ruthenium at the Σ9 (114)[1$\bar{1}$0] symmetric tilt grain boundary in fcc copper, Cu substitutional site, 1.0 Å off the boundary plane, 1 solute/1.08 nm² by r2SCAN (remark: this method missed its lab check) → E$_{seg}$ vs. substitutional solute in bulk Cu (E$_{seg}$ < 0: segregation favored) 0.05 eV